r²SCAN run on quadruple perovskite Fe4Cu3EuO12 finished: net spin moment = 0.37 μ_B/atom